With r2SCAN + Landauer transport, we obtain for the Σ13 (111) twist grain boundary in fcc Ir (remark: this method missed its lab check) an areal resistance of 0.418 fΩ m², an average electron reflection coefficient of 44.2 % and an area-normalized Landauer conductance of 1.057 ×10¹⁵ S/m².

With RPBE, we obtain for W at the Σ11 (332)[1-10] symmetric tilt grain boundary in bcc Mo (solute coverage of one atom per 0.93 nm²) (remark: the same calculation in r2SCAN missed its lab check) a minimum segregation energy over all sites, relative to a substitutional site in bulk Mo (negative if bound) of 0.01 eV.

Calculations on the reaction H2 → H* + H* on amorphous WO3 with an OH density of 4.1 nm⁻², as a model of native W oxide (supercell area of 1.46 nm²) with r2SCAN+rVV10 (remark: this method missed its lab check on barriers; one patch of a glass that a learned potential made) yield an activation barrier relative to the adsorbed state of 1.74 eV and an apparent barrier (transition state vs. separated reactants) of 1.65 eV.

Calculations on slip by 1/2[1-10] on the (111) plane in boron nitride (BN) (F-43m, cubic) (shuffle-set slip, 10×10²⁰ conduction electrons per cubic centimeter) with DFT-r2SCAN (remark: not checked against measurements) yield an unstable stacking-fault energy, also relaxed sideways of 6389 mJ/m² and a fraction of the full slip at which the generalized stacking fault energy peaks, also relaxed laterally of 0.5.

Calculations on an H atom (neighbours Ga at 1.81 Å (which has 5 O), In at 1.83 Å (4 O); nearest O at 2.46 and 2.52 Å) at interstitial H (charge -1; as H on metal; nearest metals Ga at 1.8 Å, In at 1.8 Å, In at 2.9 Å, Ga at 3.0 Å and Ga at 3.3 Å) in amorphous InGaO_x (In/Ga = 2/1) with DFT-r2SCAN (remark: such values missed their lab check, which had only other elements; a learned potential made the glass; usually not the lowest form at this charge) yield a NQCC C_Q for ²H of 0.068 MHz and an EFG asymmetry parameter η of 0.16.

With LAK on r2SCAN geometries, we obtain for an O atom (bonded to 1 In and 2 Zn; 2.15 Å from the defect) at an O vacancy (charge +2; the missing O was bonded to 2 In and 2 Zn; nearest metals In at 2.0 Å, Zn at 2.4 Å, In at 2.5 Å, Zn at 3.2 Å and Zn at 3.3 Å) in amorphous 1:1:2 indium-gallium-zinc oxide (remark: such values missed their lab check; a learned potential made the glass; includes a lasting rearrangement of the glass) a C_Q (e²qQ/h) of ¹⁷O of -3.19 MHz.

Calculations on a Zn atom (bonded to 4 O; 3.26 Å from the defect) at an O vacancy (charge 0; the missing O was bonded to 2 In, 1 Ga and 1 Zn; nearest metals Ga at 1.5 Å, Zn at 1.8 Å, In at 2.0 Å, In at 2.5 Å and Zn at 3.3 Å) in InGaZnO4 quenched into the amorphous state at 3 K ps⁻¹ with LAK on r2SCAN geometries (remark: such values missed their lab check; a learned potential made the glass) yield a ⁶⁷Zn C_Q of 14.5 MHz.

With RPBE//rev-vdW-DF2, we obtain for the elementary step CH3I* + * → CH3* + I* on Al3Ti(110) with Al termination an activation energy from the adsorbed reactant of 0.69 eV and an apparent activation energy relative to the gas-phase reactant of 0.68 eV.

With HSE06-D3(BJ)//r2SCAN+rVV10, we obtain for the etch step F2(g) → F (on a further Si and a further Si) + F (on a further Si), with the surface's Si-Si parted (the first reaction of F2 near the C-Si back bond of (*Si)CF3; once the site has reacted with 2 F2; C in place of the reacting Si atom) on F-terminated Si(100)-(2×1) (one F per dimer atom) (in-plane cell area of 1.18 nm²) (remark: its k-points omit Γ, so the gap may be too wide; the saddle may be that of another motion) a computed thin-slab energy gap at the reaction saddle point, taking surface states into account of 2.02 eV.

With HSE06 (relaxed in HSE06), we obtain for an interstitial O2 molecule in amorphous In-Ga-Zn oxide (In:Ga:Zn = 10:1:1) (at a site beside a void where it rests at charge 0 as a triplet O2 molecule, with O bonded to no metal, and O bonded to no metal) (remark: a learned potential made the glass; not checked against measurements, and a related check on crystals missed; one site in one model; includes a lasting rearrangement of the glass) an effective two-electron correlation energy (U_eff) of 0.29 eV.

With DFT-r2SCAN, we obtain for an In atom (bonded to 5 O; 3.55 Å from the defect) at an O vacancy holding one H (charge -1; as H on metal; the missing O was bonded to 3 In and 1 Zn; nearest metals Ga at 1.6 Å, In at 1.7 Å, In at 2.4 Å, Zn at 3.0 Å and In at 3.6 Å) in amorphous 2:1:1 indium-gallium-zinc oxide (remark: such values missed their lab check, which had only other elements; a learned potential made the glass; metals trap two of the electrons, and in HSE06 such forms are almost never as stable as charge +1) a C_Q (e²qQ/h) of ¹¹⁵In of -134 MHz and an EFG asymmetry parameter η of 0.74.

With r2SCAN ΔSCF, we obtain for an N atom (bonded to 5 Ti at 2.03 to 2.22 Å; in the electrode's outer plane) in a stack of monoclinic HfO2(010) between TiN(001) electrodes with 3.7 more O per nm² (remark: atoms' shifts narrowly missed their lab check; one small model of the interface) a N 1s core-electron binding energy (CEBE) from the Fermi level, with one-line calibration to experiment of 396.52 eV and a N 1s core-level shift relative to the mean binding energy inside the electrode of -0.64 eV.

Calculations on the reaction Si-H* + Hf(NMe2)4 → Si-Hf(NMe2)3* + HNMe2 (Hf(NMe2)4 = tetrakis(dimethylamido)hafnium) on hydrogen-passivated Si0.5Ge0.5(100)-(2×1) surface with a single H on every dimer atom (surface cell area 1.22 nm², p = 10 Pa) with transition-state theory on r2SCAN+rVV10 (remark: this method missed its lab check on sticking probabilities; a lower path may exist; one random arrangement of the alloy; with estimated vibrations) yield a log10 of the attempt frequency for reaction from the adsorbed state in s⁻¹ at 250 °C of 12.6 and a common logarithm of the forward reaction rate coefficient (per second, from the adsorbed state) at 250 °C of 7.3.

Calculations on the reaction Nb-O + H2O → Nb-OH + H-O of one molecule with one Nb-O bond in Nb2O5 in non-crystalline form (at the top of the reaction barrier for one typical 2 Å bond, first shell of attacked Nb: 6 O, of departing O: 2 Nb, starting angle at O 163°) with r2SCAN+rVV10 (remark: a learned potential made the glass; other bonds change too; the attacked bond doesn't fully break) yield a Nb–O distance for the scissile bond (attacked to departing atom) of 2.17 Å, a Nb–O distance (attacked atom to the molecule's O) of 2.60 Å, a distance between the O of the molecule and the transferred H of 1.41 Å and a distance between the leaving O and the transferred H of 1.05 Å.

Calculations on an isolated pair of neutral Mo and Xe atoms (lowest electronic state found, spin-unrestricted) with scalar-relativistic r2SCAN yield a mean-square total spin ⟨S²⟩ at a distance of 2.4 Å of 12, a mean-square total spin ⟨S²⟩ at a distance of 2.6 Å of 12, a mean-square total spin ⟨S²⟩ at a distance of 2.8 Å of 12, a mean-square total spin ⟨S²⟩ at a distance of 3 Å of 12, a mean-square total spin ⟨S²⟩ at a distance of 3.25 Å of 12 and a mean-square total spin ⟨S²⟩ at a distance of 3.5 Å of 12.

Calculations on pseudomorphic Co on Re(0001) with RPBE (remark: the same calculation in r2SCAN+rVV10 missed its lab check on wetting) yield a ΔE per atom for adding monolayer 1 from unstrained bulk metal (< 0 for wetting) of 0.04 eV, an incremental formation energy per atom of layer 2 vs. unstrained bulk metal of 0.20 eV, an incremental formation energy per atom of layer 3 vs. unstrained bulk metal of 0.24 eV, a surface energy change Δγ at 1 ML, with the film metal referenced to its bulk of 0.08 J/m2, an Eb per atom at 1 ML vs. free atoms (positive = bound) of 4.32 eV and an energy per film atom to move the first monolayer from on top of the substrate to just below its top layer of 0.51 eV.

With rev-vdW-DF2//r2SCAN+rVV10, we obtain for the reaction RuCp2 → C10H9Ru* + H* (by C-H scission; RuCp2 = bis(cyclopentadienyl)ruthenium) at a full inhibitor layer of acetylacetone (enol) (bound by Hacac → C5H7O2* + ½ H2; 2.5 per nm²), less one molecule per cell, on Ru(0001) (clean surface) (supercell area of 1.57 nm²) (remark: not checked against measurements) an apparent barrier (transition state vs. separated reactants) of -0.20 eV, an activation barrier relative to the adsorbed state of 0.46 eV, a ΔETS, inhibited minus uninhibited surface, each at its best site of 1.51 eV and a ΔE_rxn (separated reactants → adsorbed products) of -0.50 eV.

With DFT-PBEsol, we obtain for the Cu-on-Ru substitutional defect at a CsCl-type RuAl Σ5 (310)[001] symmetric tilt CSL boundary (with 1.18 solute atoms per square nanometre) (remark: not checked against measurements; the solute's site lies off the boundary plane; the functionals disagree on the sign) an E_seg (best site, relative to the matching site in bulk RuAl, negative if bound) of 0.00 eV.

With RPBE//r2SCAN+rVV10, we obtain for the etch step *PtCl2 + *Cl → PtCl3(g) (the Pt is an adatom, and takes Cl from the terrace) on Pt(111) bearing 3.7 terrace Cl per nm² (cell area 1.07 nm²) (remark: not checked against measurements; its electronic state is in doubt) an activation energy of 0.41 eV and a reverse activation barrier relative to the adsorbed products of 0.85 eV.

Calculations on the gas-phase reaction Hf(OMe)4(thf) → Hf(OMe)4 + THF (thf: tetrahydrofuran) with CCSD(T)//PBE0-D3(BJ) (remark: not checked against measurements) yield a bond dissociation enthalpy (BDE) at 298 K of 56.5 kJ mol⁻¹.

Calculations on a Br atom (bonded to Al and 2 Ni of the surface) of adsorbed atomic Br on bare NiAl (110) substrate (coverage 1.08 × 10¹⁴ cm⁻²) with r2SCAN on r2SCAN+rVV10 geometries yield a ground-state partial charge on Br from Bader analysis of -0.61 e, a Bader charge on core-ionised Br, counting the hole's positive charge of -0.09 e and a ΔN_Bader of the adsorbate (core-hole state minus ground state, overestimates charge transfer) of 0.49.

With DFT-r2SCAN, we obtain for wurtzite GaN doped with 25% Y on the cation sites (fully relaxed, single Ga36Y12N48 SQS, single domain) (remark: not checked against measurements) a piezoelectric modulus e33 of 1.59 C/m², a piezoelectric modulus e31 of -0.62 C/m², a piezoelectric modulus e15 of -0.33 C/m² and an e31,f piezoelectric coefficient of a substrate-clamped film of -1.34 C/m².

Calculations on a vacancy of Si next to interstitial F in 4H-SiC (P63mc) (4H polytype, charge 0, spin 3/2, on the hexagonal site of Si, about Cs symmetry, nucleus: C with 3 Si at 1.83 to 1.84 Å, with the most spin, mean of 3 alike) with PBEsol on HSE06 geometries (remark: a state with opposed spins is lower; not HSE06's ground state) yield a ¹³C isotropic hyperfine parameter a_iso of 28.3 MHz, an axial component b of the carbon-13 hyperfine tensor (A∥ = a + 2b) of 20.1 MHz and a spin density integrated over the atom's Voronoi cell of 0.670 electrons.

With PBEsol + Boltzmann transport, we obtain for CrB-type HfAl(001) with a flat, clean surface (primitive surface cell) (remark: the same calculation in r2SCAN missed its lab check on pure metals) a degree of diffuse electron scattering, 1 - p (0 when purely specular) of 0.058, a resistivity size-effect coefficient per surface, Δρ × t, thick-film limit, average over current directions of 1.32 μΩ cm nm, a thickness-normalised excess resistivity Δρ·d for one surface of a thick film, current in the [100] direction of 0.45 μΩ cm nm, a thickness-normalised excess resistivity Δρ·d for one surface of a thick film, current in the [010] direction of 2.19 μΩ cm nm, a diffuse scattering fraction 1 - p before relaxation (0 for specular scattering) of 0.090 and a slope of film resistivity versus inverse thickness per surface, thick-film limit, if surface scattering were fully diffuse of 22.77 μΩ cm nm.

With DFT-HSE06, we obtain for a substitutional chlorine impurity (Cl_O) in amorphous In-Ga-Zn-O of composition In:Ga:Zn = 2:3:1 (O site whose first coordination shell was Ga, Ga, Zn and In at 1.88, 2.02, 2.12 and 2.22 Å, respectively) (remark: a learned potential made the glass; not checked against measurements; one site in one model) a ΔE_rxn of O vacancy filling (½Cl2 reference, charge 0 → +1, EF = EC, negative when favored) of -1.45 eV and a ΔE_rxn of O vacancy filling (½Cl2 reference, charge +2 → +1, EF = EC, negative when favored) of -0.99 eV.

Calculations on HfSi (Pnma) (0.2 at.% excess Hf) with r2SCAN + transition-state theory with r2SCAN vibrations (remark: this method missed its lab check on diffusion in compounds; a lower path may exist) yield an Arrhenius activation energy of the b-axis net-transport diffusion coefficient (not the tracer one) of Hf at 300 °C of 1.93 eV, a log10 of the mass-transport (non-tracer) diffusion coefficient of Hf along the b axis in cm²/s at 100 °C of -31.9, a log10 of the mass-transport (non-tracer) diffusion coefficient of Hf along the b axis in cm²/s at 300 °C of -22.7, a log10 of the mass-transport (non-tracer) diffusion coefficient of Hf along the b axis in cm²/s at 400 °C of -20.2, an Arrhenius prefactor for net Hf transport diffusivity (not tracer diffusivity) along b of 2e-06 cm²/s and an activation volume ΔV* of the net-transport diffusion coefficient of Hf along b (not the tracer coefficient) of 0.23 atomic volumes.

Calculations on Gd,Ti-codoped polar orthorhombic (Pca2_1) Hf0.5Zr0.5O2 with Gd on 12.5% and Ti on 6.25% of the cation sites and compensating vacancies on 3.12% of the O sites (cell and ions relaxed to zero stress, single Hf13Zr13Gd4Ti2O62 SQS cell) with r2SCAN+rVV10 (remark: the polar phase is strongly distorted) yield an average low-frequency dielectric constant at constant strain of 24.7, a clamped static relative permittivity along a (long axis) of 21.4, a static dielectric tensor component ε22 at constant strain of 25.5 and an εcc(0) at fixed strain, c being the polar axis of 27.1.

With r2SCAN+rVV10, we obtain for wurtzite AlN co-doped with Ca (8.33% of cation sites) and Si (8.33% of cation sites) (ε = -3% (biaxial), (0001) film, Al40Ca4Si4N48 SQS supercell, collective wurtzite-to-wurtzite inversion via the layered-hexagonal geometry) (remark: not checked against measurements) a barrier height for polarization switching of 688.1 meV per formula unit, an energy of the switched state referenced to the as-built state, dopants staying on the same sites of 0.9 meV per formula unit and a Psp (half the switching charge along c) of 147.2 μC/cm2.

Calculations on an yttrium-for-zirconium substitution (YZr) in ordered Hf0.5Zr0.5O2 (Cmmm, orthorhombic) with DFT-r2SCAN yield a r_min(Y–O), charge state q = 0 of 2.18 Å and a displacement of Y from the lattice site in charge state 0 of 0.11 Å.

With r2SCAN+rVV10//rev-vdW-DF2, we obtain for the elementary step SiI3CH3* + * → SiI2CH3* + I* on TaSi2(10-12) with Si termination (remark: the same calculation in rev-vdW-DF2 missed its lab check) an activation energy from the adsorbed reactant of 0.37 eV and an apparent activation energy relative to the gas-phase reactant of -0.31 eV.

Calculations on an O atom (bonded to 3 Hf at 1.98 to 2.15 Å; 4.3 Å into the amorphous HfO2 from the SiO2/HfO2 interface nearest the channel's upper face) in a stack of (110) silicon with HfO2 over an interlayer of SiO2 with r2SCAN ΔSCF on HSE06 geometries (remark: atoms' shifts narrowly missed their lab check; one small model of the interface; includes this model's interface dipole) yield an O 1s binding energy shift with respect to the average peak position within the amorphous SiO2 on the upper surface of the channel of -2.22 eV.

With HISS, we obtain for an H interstitial defect near the Al2O3–Al0.25Ga0.75N(0001) interface (1.4 Å into the amorphous Al2O3 from interface 1, the Ga face, (0001), of Al0.25Ga0.75N against Al2O3, bonded to 1 H at charge +1, bonded to 1 Al + 1 Ga at charge -1) (remark: one site in one model; the defect moves or rebonds away from this site; its depth differs with its charge; the same calculation in HSE06 missed its lab check) a U_eff (q = 0) of -0.63 eV.